First-principles data

initially bare Ru(0001), after adsorbing 1.3 O per nm², removal of one surface atom as Ru(g), 0.76 nm² cell | r2SCAN+rVV10 (remark: not checked against measurements; an upper bound) | E<sub>rem</sub>, lowest value among the sites found, any ligands sourced from the surface: 8.47 eV